Simulation summary

C14H18ClNO2 (space group P-1) was studied in r²SCAN+rVV10, where its C 2p electron count per atom (filled states) equals 2.8, its band center ε_2p − E_VBM of occupied C states equals -5.20 eV, its H 1s electron count per atom (filled states) equals 0.7, its band center ε_1s − E_VBM of occupied H states equals -5.47 eV, its O 2p electron count per atom (filled states) equals 4.4 and its band center ε_2p − E_VBM of occupied O states equals -4.35 eV.
Within DFT (r2SCAN), tetragonal Nb5B2Sb (space group I4/mcm, #140) is found to have a Nb 4d electron count per atom (filled states) of 4.2, a DOS-weighted average of E − EF over occupied Nb 4d states of -2.56 eV, a B 2p electron count per atom (filled states) of 2.5, a DOS-weighted average of E − EF over occupied B 2p states of -3.33 eV, a Sb 5s electron count per atom (filled states) of 1.3 and a DOS-weighted average of E − EF over occupied Sb 5s states of -11.12 eV.
monoclinic Sr3Fe2Cu2As4 (space group P2/c, #13) was studied in DFT (r2SCAN), where its As 4p electron count per atom (filled states) equals 4.6 and its DOS-weighted average of E − EF over occupied As 4p states equals -3.03 eV.
Within DFT (r2SCAN), rhombohedral K2CeW3O12 (space group R-3m, #166) is found to have a W 5d electron count per atom (filled states) of 3.0, a band center ε_5d − E_VBM of occupied W states of -4.27 eV, an O 2p electron count per atom (filled states) of 4.8 and a band center ε_2p − E_VBM of occupied O states of -2.31 eV.
Within DFT (r2SCAN), orthorhombic BaSrSi4 (space group Pnma, #62) is found to have a Ba 5p electron count per atom (filled states) of 6.0, a band center ε_5p − E_VBM of occupied Ba states of -13.12 eV, a Si 3p electron count per atom (filled states) of 3.1 and a band center ε_3p − E_VBM of occupied Si states of -2.21 eV.
monoclinic MnNi4Sn (space group C2/m, #12) was studied in DFT (r2SCAN), where its Mn 3d electron count per atom (filled states) equals 5.6, its DOS-weighted average of E − EF over occupied Mn 3d states equals -2.92 eV, its Ni 3d electron count per atom (filled states) equals 8.9, its DOS-weighted average of E − EF over occupied Ni 3d states equals -1.82 eV, its Sn 5s electron count per atom (filled states) equals 1.4 and its DOS-weighted average of E − EF over occupied Sn 5s states equals -8.68 eV.
Ba2Mg4SnGe3 (space group P-4m2) was studied in DFT (r2SCAN), where its Ba 5p electron count per atom (filled states) equals 6.0, its DOS-weighted average of E − EF over occupied Ba 5p states equals -13.72 eV, its Sn 5s electron count per atom (filled states) equals 1.7, its DOS-weighted average of E − EF over occupied Sn 5s states equals -7.21 eV, its Sn 5p electron count per atom (filled states) equals 3.5 and its DOS-weighted average of E − EF over occupied Sn 5p states equals -2.22 eV.
Yb8Si11 (space group Imm2) was studied in DFT (r2SCAN), where its Yb 5d electron count per atom (filled states) equals 2.0, its DOS-weighted average of E − EF over occupied Yb 5d states equals -3.37 eV, its Yb 4f electron count per atom (filled states) equals 13.7, its DOS-weighted average of E − EF over occupied Yb 4f states equals -0.34 eV, its Si 3p electron count per atom (filled states) equals 2.8 and its DOS-weighted average of E − EF over occupied Si 3p states equals -3.27 eV.